Simulation summary

[r2SCAN+rVV10] single-layer NbOI2 with the NbOI2 structure, uniform polarization reversal at fixed lattice, at the transition state (remark: not checked against measurements): shortest Nb-O distance (Nb with 6 neighbors) = 1.84 Å, longest Nb-O distance (Nb with 6 neighbors) = 2.05 Å, shortest Nb-I distance (Nb with 6 neighbors) = 2.78 Å, longest Nb-I distance (Nb with 6 neighbors) = 2.90 Å
[r2SCAN+rVV10] one K atom on free-standing monolayer 1H-WSe2 with two Se vacancies, one in each face and as close as they can be, where it lands: Bader charge of K = 0.87 e, Hirshfeld moment of K = 0.01 μB, net spin moment = 1 μB, shortest K-W distance = 3.70 Å
[r2SCAN] a-InGaZnO4 cooled at a rate of 270 × 10¹² K/s, In atom (bonded to 6 O; 2.68 Å from the defect) at interstitial H (charge +1; as a hydroxyl; nearest metals In at 2.6 Å, In at 2.7 Å, In at 2.8 Å, Ga at 2.8 Å and Zn at 2.9 Å) (remark: not checked against measurements; a learned potential made the glass; includes a lasting rearrangement of the glass; without the cell's charged background, about 0.2 eV higher per unit of positive charge; with the core hole its sign may differ): initial-state In 1s binding-energy shift (relative to its element's mean in the defect-free film) = 0.13 eV, initial-state In 1s binding-energy shift (relative to the same atom without the defect) = 0.21 eV
[r2SCAN] AuCu3-type YSn3 (remark: not checked against measurements): squared Drude plasma energy = 59.5 eV²
[LAK on r2SCAN geometries] amorphous In2O3 (a-In2O3), O atom (bonded to 4 In; 3.11 Å from the defect) at an O vacancy holding one H (charge +1; as H on metal; the missing O was bonded to 4 In; nearest metals In at 2.0 Å, In at 2.5 Å, In at 2.6 Å, In at 3.0 Å and In at 3.7 Å) (remark: such values missed their lab check; a learned potential made the glass; the sign means little, as η is near 1): quadrupole coupling C_Q of ¹⁷O = -2.83 MHz
[ωB97M-V//ωB97X-D3(BJ)] gas-phase ion-pair dissociation e⁻ + SiHFBr → SiHBr⁺ + F⁻ + e⁻ (remark: not checked against measurements): thermochemical threshold energy at 0 K = 10.62 eV
[a collision-limit estimate on ωB97M(2)//PBE0-D3(BJ)] gas-phase reaction TiEt(NMe2)3 → TiEt(NMe2)2 + NMe2 (remark: not checked against measurements): log10 of an upper bound on the high-pressure rate constant in s⁻¹ (200 °C) = -18.8, log10 of an upper bound on the high-pressure rate constant in s⁻¹ (300 °C) = -12.0, log10 of an upper bound on the high-pressure rate constant in s⁻¹ (400 °C) = -7.2
[HSE06-D3(BJ)//r2SCAN+rVV10] β-ZrF4 (100) surface, reaction Zr(acac)* + F* + Hacac(g) → Zr(acac)2* + HF(g) at a top Zr atom (originally bonded to 6 F), in-plane supercell area: 1.54 nm2 (remark: not checked against measurements; crowded by its periodic images): reaction energy of the ligand's uptake = -0.37 eV